DFT results

GaAlAs2 (space group P-4m2) in which Si replaces 3.12% of the Ga atoms (3.4×10²⁰ cm⁻³), ordered alloy, periodic dopants in charge state q = 0, undoped lattice parameters from r2SCAN, w/o SOC by LAK on r2SCAN geometries (remark: not checked against measurements) → root-mean-square matrix element for electron scattering by dopants, multiplied by the cell volume, at wavevector transfer 1.11 Å⁻¹ and 0.00 eV from the band edge 160 eV Å³